Calculated properties

We ran r²SCAN on zirconia (No. 11) and found that its mean surface energy of the equilibrium morphology is 1.14 J/m^2, its Wulff area ratio A_{hkl}/A_total for the dominant form is 33 %, its flatness of the equilibrium crystal shape is 1.15, its elongation ratio of the Wulff shape is 1.19, its sphericity (Wulff construction) is 0.89 and its formation energy E_f of 5 nm NPs is -3.609 eV per atom. In experiments on ZrO2 (amorphous), the mean surface energy is 0.7 J/m² (surface enthalpy, derived from calorimetric data).